Calculated properties

According to DFT-LDA, Hg5Mn2 (100) in P4/mbm (film 9.7 angstroms in thickness) has a density of states within about 0.2 eV of the Fermi level of 0.639 states/eV per atom, a spin polarisation near the Fermi level of -61.43 % and a largest spin moment on one atom of 4.026 μB.